Computed values

formula & case & theory & remark & isotropic ⁶⁷Zn hyperfine coupling [MHz] & principal ⁶⁷Zn hyperfine value (smallest in size) [MHz] & principal ⁶⁷Zn hyperfine value (middle in size) [MHz] & principal ⁶⁷Zn hyperfine value (largest in size) [MHz] \\
\hline
InGaZnO$_{4}$ (amorphous) & Zn atom (neighbours O at 1.87, 1.99, 2.00 and 2.02 Å; H at 1.84 Å; nearest metal Zn at 2.82 Å; 1.84 Å from the defect) at an O vacancy holding two H (charge +1; as two H on metals; the missing O was bonded to 2 In, 1 Ga and 1 Zn; nearest metals Ga at 2.1 Å, In at 2.2 Å, Zn at 2.3 Å, In at 2.5 Å and Zn at 3.2 Å) & DFT (r2SCAN) & a learned potential made the glass; the structure isn't a minimum in HSE06; the isotropic part lacks core polarization; this form is never the stable one in HSE06 & -53.9 & -43.0 & -46.9 & -71.8 \\